GdPdBi (space group F-43m) by AM05 -> stiffness matrix element C33 138 GPa, stiffness matrix element C44 39.7 GPa, stiffness matrix element C66 39.7 GPa